formula; symmetry; case; method; result
SrCaW2O8 (strontium calcium tungsten oxide); I-4; -; PET-MAD-S 1.6 (machine-learned potential); "Hill shear modulus 36.24 GPa; Young's modulus E in the Hill approximation 94.84 GPa; elastic stiffness coefficient c11 138.4 GPa; elastic stiffness coefficient c12 68.31 GPa; elastic stiffness coefficient c13 52.40 GPa; elastic stiffness coefficient c33 123.5 GPa"
Li2BaCrO4 (lithium barium chromium oxide); I-42m; lattice fixed to that of Li2SrCrO4; PBEsol; "Hill shear modulus 29.27 GPa; Young's modulus E in the Hill approximation 81.63 GPa; elastic stiffness coefficient c11 190.0 GPa; elastic stiffness coefficient c12 98.62 GPa; elastic stiffness coefficient c13 95.87 GPa; elastic stiffness coefficient c33 197.4 GPa"
TaSi7C8; P3m1; -; PET-OMat-S (machine-learned potential); "Hill shear modulus 122.9 GPa; Young's modulus E in the Hill approximation 306.9 GPa; elastic stiffness coefficient c11 431.1 GPa; elastic stiffness coefficient c12 101.8 GPa; elastic stiffness coefficient c13 70.93 GPa; elastic stiffness coefficient c33 485.4 GPa"
Sc5SeS4; Immm; -; PET-OMAD-S (machine-learned potential); "Hill shear modulus 53.70 GPa; Young's modulus E in the Hill approximation 136.4 GPa; νH 0.270; longitudinal wave speed cL in a polycrystal 6.459 km s⁻¹; transverse sound velocity vt of the polycrystalline aggregate 3.624 km s⁻¹; elastic-constant Debye temperature TD 462.1 K"
Tl3PoF; Pm-3m; -; PET-MAD-S 1.6 (machine-learned potential); "Hill shear modulus 10.80 GPa; Young's modulus E in the Hill approximation 28.68 GPa; elastic stiffness coefficient c11 49.73 GPa; elastic stiffness coefficient c12 16.86 GPa; elastic stiffness coefficient c44 8.10 GPa; νH 0.328"
Fe4C2AsSe; P-6m2; -; MACE-MPA-0 (machine-learned potential); "Hill shear modulus 20.26 GPa; Young's modulus E in the Hill approximation 57.16 GPa; elastic stiffness coefficient c11 186.7 GPa; elastic stiffness coefficient c12 98.92 GPa; elastic stiffness coefficient c13 64.03 GPa; elastic stiffness coefficient c33 149.0 GPa"
K4ThS4 (potassium thorium sulfide); C2/m; -; r²SCAN; "Hill shear modulus 11.09 GPa; Young's modulus E in the Hill approximation 28.56 GPa; νH 0.288; longitudinal wave speed cL in a polycrystal 3.607 km s⁻¹; transverse sound velocity vt of the polycrystalline aggregate 1.969 km s⁻¹"
RuCu4Al2 intermetallic; I4mm; -; MACE-MPA-0 (machine-learned potential); "Hill shear modulus 11.52 GPa; Young's modulus E in the Hill approximation 33.58 GPa; elastic stiffness coefficient c11 168.2 GPa; elastic stiffness coefficient c12 99.59 GPa; elastic stiffness coefficient c13 124.1 GPa; elastic stiffness coefficient c33 153.5 GPa"
VFe2; Fd-3m; -; MACE-MPA-0 (machine-learned potential); "Hill shear modulus 73.46 GPa; Young's modulus E in the Hill approximation 188.6 GPa; elastic stiffness coefficient c11 228.1 GPa; elastic stiffness coefficient c12 103.9 GPa; elastic stiffness coefficient c44 82.18 GPa; νH 0.284"
Al7PAs6; R3m; -; PET-MAD-S 1.6 (machine-learned potential); "Hill shear modulus 40.56 GPa; Young's modulus E in the Hill approximation 101.9 GPa; elastic stiffness coefficient c11 132.0 GPa; elastic stiffness coefficient c12 42.73 GPa; elastic stiffness coefficient c13 33.88 GPa; elastic stiffness coefficient c33 140.8 GPa"
CuCr5Se8 (copper chromium selenide); F-43m; -; MACE-MPA-0 (machine-learned potential); "Hill shear modulus 21.69 GPa; Young's modulus E in the Hill approximation 58.79 GPa; elastic stiffness coefficient c11 89.93 GPa; elastic stiffness coefficient c12 56.80 GPa; elastic stiffness coefficient c44 25.97 GPa; νH 0.356"
La6Al2NO; Fm-3m; -; MACE-MPA-0 (machine-learned potential); "Hill shear modulus 34.16 GPa; Young's modulus E in the Hill approximation 87.35 GPa; elastic stiffness coefficient c11 117.4 GPa; elastic stiffness coefficient c12 39.85 GPa; elastic stiffness coefficient c44 31.40 GPa; νH 0.278"
SnSi7; P-4m2; on the lattice of GeSi7; r²SCAN; "Hill shear modulus 61.62 GPa; Young's modulus E in the Hill approximation 156.4 GPa; elastic stiffness coefficient c11 204.6 GPa; elastic stiffness coefficient c12 52.12 GPa; elastic stiffness coefficient c13 82.51 GPa"
Zr2Ir2GaAl intermetallic; P-6m2; -; PET-OMAD-S (machine-learned potential); "Hill shear modulus 26.01 GPa; Young's modulus E in the Hill approximation 73.62 GPa; elastic stiffness coefficient c11 260.0 GPa; elastic stiffness coefficient c12 181.7 GPa; elastic stiffness coefficient c13 126.6 GPa; elastic stiffness coefficient c33 122.2 GPa"
Ca4Rh2Au2CN; I4/mmm; -; MACE-MPA-0 (machine-learned potential); "Hill shear modulus 31.97 GPa; Young's modulus E in the Hill approximation 84.05 GPa; elastic stiffness coefficient c11 84.94 GPa; elastic stiffness coefficient c12 49.98 GPa; elastic stiffness coefficient c13 52.66 GPa; elastic stiffness coefficient c33 280.9 GPa"
In2MoO6 (indium molybdenum oxide); I-42m; -; r²SCAN; "Hill shear modulus 49.54 GPa; Young's modulus E in the Hill approximation 134.1 GPa; elastic stiffness coefficient c11 189.9 GPa; elastic stiffness coefficient c12 145.7 GPa; elastic stiffness coefficient c13 113.6 GPa"